| Compound | Symmetry | Theory | Remark | DFT-r2SCAN reaction barrier for CH4 dissociation from the adsorbed molecular precursor [eV] | DFT-r2SCAN reaction barrier for CH4 dissociation starting from the free molecule and clean surface [eV] | Dissociative chemisorption energy of CH4 with fragments on neighbouring sites at the r²SCAN level [eV] | r²SCAN transition state energy for dissociative chemisorption of CH4 [eV] |
|---|---|---|---|---|---|---|---|
| hexagonal Nb5N6(10-12) | P6_3/mcm | r2SCAN meta-GGA | on (10−12), next to Nb | 0.70 | 0.496 | -0.50 | 0.50 |
| tetragonal BiNi2Ho5(001) | I4/mcm | r2SCAN meta-GGA | on the Ho side of (001), C next to Ho, H to Ho and Ni | 0.86 | 0.765 | -0.77 | 0.77 |